DFT results

DFT (r2SCAN) run on SrLa2Si6ON10 (P4bm) finished: density = 4.57 g/cc, energy relative to competing phases = 54 meV/atom, cohesion energy = 6.01 eV/atom
DFT (r2SCAN) run on Ge3O3N2 (Pbam) finished: density = 5.33 g/cc, energy relative to competing phases = 87 meV/atom, cohesion energy = 4.72 eV/atom
rev-vdW-DF2 run on COF2 (Cmcm) finished: density = 1.83 g/cc, energy relative to competing phases = 132 meV/atom; vs lab value: COF2 (phase not stated): density 1.388 g/cm³ (83 K, solid at -190 C)
DFT (r2SCAN) run on ZrSnO4 (Cmmm) finished: density = 6.06 g/cc, energy relative to competing phases = 41 meV/atom, cohesion energy = 6.15 eV/atom
DFT (PBEsol) run on Au4Ge3 (I-43d) finished: density = 13.16 g/cc, energy relative to competing phases = 69 meV/atom, DOS at EF = 0.36 per eV per atom
r2SCAN+rVV10 run on MgGaTeIBr (R3m) finished: density = 4.66 g/cc, energy relative to competing phases = 17 meV/atom, cohesion energy = 3.09 eV/atom
DFT (r2SCAN) run on TiTaRe2 (P3m1) finished: density = 15.28 g/cc, energy relative to competing phases = 287 meV/atom, cohesion energy = 7.16 eV/atom, DOS at EF = 1.07 per eV per atom
r2SCAN+rVV10 run on CaZn3Sb8O16 (P2) finished: density = 5.62 g/cc, energy relative to competing phases = 43 meV/atom, cohesion energy = 4.30 eV/atom